DFT results

SevenNet-l3i5 (machine-learned potential) gives KNaSrCaI<sub>6</sub> (space group R3, no. 146) (uniaxially strained by +2% along [11-20]) an energy relative to the unstrained cell of 0.561 meV/atom and a uniaxial stress, positive in tension of 0.200 GPa.